Calculated properties

An O atom (in C5HF6O2; bonded to C, and to In of the surface) of reacted hexafluoroacetylacetone (enol) (split into C5HF6O2 (on In and Zn) and H (on O)) on clean amorphous InGaZnO4 surface (areal coverage of 0.86 per square nanometer) was studied in HSE06 ΔSCF on r²SCAN+rVV10 geometries (remark: not checked against measurements; one small patch, and a learned potential made the glass; other products may be lower), where its core-level O 1s binding-energy shift (relative to O bonded to C in gaseous Hhfac) equals -0.65 eV.
the gas-phase reaction SnH3(OtBu) → SnH2 + tBuOH was studied in transition-state theory on CCSD(T)//PBE0-D3(BJ) (remark: not checked against measurements), where its log10(k∞/s⁻¹) at 200 °C equals -8.1, its log10(k∞/s⁻¹) at 300 °C equals -4.3 and its log10(k∞/s⁻¹) at 400 °C equals -1.7.
Within r²SCAN+rVV10//rev-vdW-DF2, the reaction Ti(N(CH3)2)2(NH2)Cl2* → Ti(N(CH3)2)2(NH2)Cl* + Cl* on N/Ti-terminated TiN(100) (remark: this method puts whole depositions too far uphill) is found to have a ΔEr (each adsorbed species calculated separately) of -0.13 eV.
Within ωB97M-V//ωB97X-D3(BJ), gaseous Ni(allyl)⁻ (anion of: (allyl)nickel) is found to have a spin multiplicity of the ground state of 3.
the O-transfer step from adsorbed HCO to the W(110) surface, HCO* → CH* + O* was studied in harmonic transition-state theory on r²SCAN+rVV10//rev-vdW-DF2 (remark: the same calculation in rev-vdW-DF2 missed its lab check on barriers), where its log10 k_fwd (s⁻¹) at 200 °C equals 11.4, its log10 k_fwd (s⁻¹) at 300 °C equals 11.7, its log10 k_fwd (s⁻¹) at 400 °C equals 12.0 and its log10 of the reverse rate coefficient in s⁻¹ per surface site at 300 °C, for unit coverages of the reacting species equals -8.0.
A C atom (in C5H5; bonded to H and 2 C; one of 4 alike) of reacted ZrCp(NMe2)3 (split into C6H18N3Zr (on Al and O) and C5H5 (on Al)) on Al2O3(0001) (α phase, clean surface) (areal coverage of 0.73 per square nanometer) was studied in r²SCAN+rVV10 (remark: other products may be lower), where its bonded C–H distance equals 1.08 Å, its shortest C-C bond distance equals 1.38 Å, its longest C-C bond distance equals 1.42 Å and its vertical position with respect to the top non-H surface atom prior to adsorption equals 3.2 Å.
Within harmonic transition-state theory on RPBE//rev-vdW-DF2, AlF_ads → Al_ads + F_ads on the (111) surface of rhodium is found to have a log10 k_fwd (s⁻¹) at 200 °C of -13.4, a log10 k_fwd (s⁻¹) at 300 °C of -8.9, a log10 k_fwd (s⁻¹) at 400 °C of -5.7, a log10 of the reverse rate coefficient in s⁻¹ per surface site at 300 °C, for unit coverages of the reacting species of 12.5 and a common logarithm of the reaction probability per molecule striking the surface from the gas at 300 °C of -0.9.
Si(100)-(2×1) with one OH and one H on each dimer, all OH on the same side of the dimer row, after replacing 3.4 OH per nm² by F (1.18 nm² slab cell) was studied in rev-vdW-DF2//r²SCAN+rVV10 (remark: r2SCAN+rVV10 missed its lab check on level shifts), where its vacuum-level shift ΔE_vac from the unmodified surface, with the slab-interior potential as reference equals 1.01 eV.
Within r2SCAN, La substituting for Al at the unstable stacking fault for 1/6[11-2] slip on (111) in cubic Al [Fm-3m, no. 225] is found to have a nearest-neighbor distance of La on the site nearest the fault plane of 2.952 Å, a shortest bond length of La in the bulk-like region away from the fault of 2.973 Å and a ΔV_rel at a site remote from the fault plane of 26.8 Å^3.
the nonpolar orthorhombic Pbcn polymorph of Hf0.5Zr0.5O2 at an Ge cation fraction of 37.5% (fully relaxed, single Ge12Hf10Zr10O64 SQS) was studied in r²SCAN+rVV10 (remark: not checked against measurements), where its computed band gap (counting any defect levels) equals 3.67 eV.
an isolated pair of neutral Cr atoms (lowest electronic state found, head-on collision, by centre-of-mass energy) was studied in scalar-relativistic ωB97M-V (remark: not checked against measurements), where its r_min at 1 eV equals 1.608 Å, its r_min at 3 eV equals 1.431 Å, its r_min at 10 eV equals 1.244 Å, its r_min at 30 eV equals 1.076 Å, its r_min at 100 eV equals 0.871 Å and its r_min at 300 eV equals 0.686 Å.
A C atom (in C6H14N; bonded to 3 H and C; one of 4 alike) of the adsorbed product of the step SiH3(NiPr2) → SiH3* + NiPr2* on bare Mo(110) (coverage 0.89 per nm²) was studied in RPBE ΔSCF on r²SCAN+rVV10 geometries (remark: not checked against measurements; the product may have lower forms), where its C 1s core-electron binding energy shift (ΔCEBE) from C attached to 3 H and another C in an isolated SiH3(NiPr2) molecule, with the adsorbate-free slab's work function added equals -0.84 eV.
An O atom (bonded to 3 In; 3.20 Å from the defect) at interstitial H (charge -1; as a hydroxyl; nearest metals Zn at 2.5 Å, Zn at 2.6 Å, In at 2.6 Å, In at 2.6 Å and In at 2.8 Å) in amorphous In-Zn oxide (In:Zn = 2:1) was studied in r2SCAN (remark: such values missed their lab check; a learned potential made the glass; it may ionize in a larger cell; metals trap two of the electrons, and in HSE06 such forms are almost never as stable as charge +1; includes a lasting rearrangement of the glass), where its ¹⁷O NMR quadrupolar coupling parameter C_Q equals 4.49 MHz and its electric-field-gradient (EFG) asymmetry η equals 0.16.
Within r²SCAN+rVV10, H2 adsorbed on bare tetragonal W2N(001), of the β-Mo2N type (in-plane cell area 1.46 nm²) (remark: not checked against measurements; the adsorbed molecule has a nearly broken bond; the slab has a lower form) is found to have an adsorption energy for molecular (undissociated) adsorption, negative if favourable of -0.83 eV.
Within LC-ωPBE-D3(BJ)/SMD//B3LYP-D4, the silicon nitride wet-etch step in which aqueous HF with HCl breaks the Si-N bond of the model cluster Si(NHSiH3)2F-NHSiH3 (associative mechanism, 3 additional explicit waters, preformed etchant complex at 1 mol/L) (remark: this method missed its lab check; ωB97M-V's Si-N barriers are far below those from measured etch rates) is found to have a ΔG‡(25 °C, largest rise from reactants or any earlier minimum) of 49.6 kJ/mol and a per-bond log10 TST rate (rate in s⁻¹) for 1 M preassociated etchant at T = 25 °C of 4.1.
Within r2SCAN, the C-O pair, with C interstitial and O substituting off-center for Ir, in cubic Ir [Fm-3m, no. 225] (supercell: 108 sites, separation: 1.25 Å, shared host neighbors: 3, Ir neighbors: 3 for C, 12 for O) is found to have a distance of the oxygen atom from its nominal lattice position of 0.24 Å.
Within r2SCAN, an O vacancy (charge +1; the missing O was bonded to 3 Ga; nearest metals Ga at 1.9 Å, Ga at 1.9 Å, Ga at 2.1 Å, Ga at 3.5 Å and Ga at 3.6 Å) in amorphous InGaZnO_x (In/Ga/Zn molar ratio 1/3/2) (remark: not checked against measurements; a learned potential made the glass; this form is never the stable one in HSE06) is found to have a standard deviation of the complete electron paramagnetic resonance line shape from hyperfine coupling to indium, gallium and hydrogen nuclei of 117.8 mT, a residual In, Ga and H hyperfine-induced ESR width without the dominant nucleus (SD of the full spectrum about its centre) of 9.7 mT and a spin-density participation ratio normalised to a cell of about 170 atoms of 0.024.
Within DD-PBE0 on HSE06 geometries, Hf-site La in m-HfO2 (charge 0, spin 1/2, about C1 symmetry, nucleus: La with 7 O at 2.24 to 2.44 Å, part of the defect, 2.36 Å from the atom with the most spin) is found to have a spin density integrated over the atom's Voronoi cell of 0.024 electrons.
the aqueous cleavage of the Si-O bond of Si(OSi(OH)3)(OH)2-OSi(OH)3 (a cluster model of SiO2) by F⁻ (microsolvated by 3 extra waters, 1 mol/L etchant, associative route) was studied in ωB97M-V/C-PCM//B3LYP-D4 (remark: this method missed its lab check; the change with temperature is unreliable), where its common logarithm of the transition-state theory (TST) rate per bond per second in 1 molar etchant at 80 °C equals 5.1.
cyclopentadiene dehydrogenation (CpH* → (Cp)* + H*) on Si-terminated NbSi2(10-12) was studied in RPBE//rev-vdW-DF2 (remark: not checked against measurements), where its ΔEr (each adsorbed species calculated separately) equals -0.03 eV.
An O atom (bonded to 4 In; 3.62 Å from the defect) at interstitial H (charge +1; as a hydroxyl; nearest metals In at 2.7 Å, In at 2.7 Å, In at 2.8 Å, In at 3.1 Å and In at 3.3 Å) in amorphous-phase In2O3 was studied in r2SCAN (remark: not checked against measurements; a learned potential made the glass; includes a lasting rearrangement of the glass; without the cell's charged background, about 0.2 eV higher per unit of positive charge; with the core hole its sign may differ), where its O 1s binding energy shift in the initial-state approximation, relative to the O mean in the pristine film equals -0.07 eV and its initial-state O 1s core-level binding energy shift relative to the same atom in the defect-free structure equals -0.01 eV.
Within detailed balance with unit sticking on rev-vdW-DF2, Co(iPr-dad)2 adsorbed on Al/Co-terminated CoAl(110) (iPr-dad: 1,4-diisopropyl-1,4-diazabutadiene) (remark: this method missed its lab check on binding energies) is found to have a common logarithm of the desorption rate coefficient k_des in s⁻¹ at 200 °C of 0.7, a common logarithm of the desorption rate coefficient k_des in s⁻¹ at 300 °C of 4.6 and a common logarithm of the desorption rate coefficient k_des in s⁻¹ at 400 °C of 7.3.
the isolated neutral As–Tc diatomic system (in the lowest electronic state located) was studied in scalar-relativistic r²SCAN, where its excitation energy from the lowest to the next electron configuration found at 0.3 Å equals 0.88 eV, its excitation energy from the lowest to the next electron configuration found at 0.4 Å equals 0.95 eV, its excitation energy from the lowest to the next electron configuration found at 0.45 Å equals 0.33 eV, its excitation energy from the lowest to the next electron configuration found at 0.5 Å equals 0.40 eV, its excitation energy from the lowest to the next electron configuration found at 0.6 Å equals 0.97 eV and its excitation energy from the lowest to the next electron configuration found at 0.8 Å equals 0.71 eV.
gaseous IrBr3 (name: iridium tribromide) was studied in ωB97M-V//ωB97X-D3(BJ) (remark: not checked against measurements), where its vertical ionization potential equals 9.36 eV and its vertical first electron affinity equals 3.35 eV.
Within RPA+rSE@PBEsol//r²SCAN+rVV10, HBr adsorbed on the α-quartz SiO2 (0001) surface (9.7 geminal silanols nm⁻²) (adsorbed without dissociation, 0.70/nm²) (remark: not checked against measurements) is found to have a binding energy to the surface (negative if bound) of -0.24 eV.
the gas-phase dissociation TMCTS → C3H13O4Si4 (SMILES C[SiH]1O[SiH]O[SiH](C)O[SiH](C)O1) + CH3 (parent molecule: 2,4,6,8-tetramethylcyclotetrasiloxane) was studied in B2GP-PLYP-D3(BJ)//ωB97X-D3(BJ) (remark: not checked against measurements), where its bond dissociation energy (BDE) at 0 K equals 3.96 eV.
the dissociation of [Sn(H2PO4)(H2O)4]⁺ into [Sn(HPO4)(H2O)3], H2O and H⁺ in water (ligand, in any protonation state: phosphate) was studied in DLPNO-CCSD(T)/CBS//B3LYP-D4 plus ωB97M-V/SMD solvation with no outer waters and a literature proton hydration energy (remark: the same calculation in ωB97M-V/SMD missed its lab check; the method's mean absolute error on like measurements is 4.4 log units), where its pK_a at 25 °C equals -0.5.
Within r²SCAN+rVV10, adsorbed Sn cluster of size n = 3 on Ta(110) (lowest-energy flat-lying configuration) is found to have a shortest Sn-Sn internuclear distance in the cluster of 2.96 Å, a closest contact with a surface Ta atom of 2.87 Å, a net atomic charge summed over the cluster, Bader method of -0.79 e, a cluster net spin magnetic moment from Hirshfeld analysis of 0.0 μ_B and a binding energy of the cluster to the surface, relative to the free cluster in the same frozen geometry (positive if bound) of 8.58 eV.
Within r²SCAN+rVV10//rev-vdW-DF2, the reaction acac* → CH3C(O)CHC(CH2)O* + H* on Ru(10-11) (acac: acetylacetonate) (remark: not checked against measurements) is found to have a ΔEr (each adsorbed species calculated separately) of -0.64 eV.
A suspended (100)-oriented film, 1.1 nm in thickness, of cubic CoSi [P213, no. 198] (20 atomic layers thick, both Co/Si surface layers 1.32 Å above the subsurface Co/Si layer as cut) was studied in RPBE on rescaled r²SCAN geometries (remark: not checked against measurements), where its energy per atom relative to the bulk crystal at 0 K equals 0.288 eV atom⁻¹ and its energy relative to bulk, normalised to the nominal surface area (T = 0 K) equals 2.33 J m-2.
the gas-phase reaction CoHBr → Co + HBr was studied in transition-state theory on CCSD(T)//PBE0-D3(BJ) (remark: not checked against measurements; the program warned about an electronic state), where its log10(k∞/s⁻¹) at 200 °C equals -12.3, its log10(k∞/s⁻¹) at 300 °C equals -7.8 and its log10(k∞/s⁻¹) at 400 °C equals -4.7.
Within ωB97M-V//ωB97X-D3(BJ), the gas-phase reaction Hf(CH3)2Cp2 + SiH(OSiH3)3 → Hf(Si(OSiH3)3)(CH3)Cp2 + CH4 (second reactant: a molecular model of a hydride; surface modeled: silica) is found to have an Eckart κ(T) for the highest transition state at T = 100 °C of 2.1, an Eckart κ(T) for the highest transition state at T = 200 °C of 1.6, an Eckart κ(T) for the highest transition state at T = 300 °C of 1.4 and an Eckart κ(T) for the highest transition state at T = 400 °C of 1.2.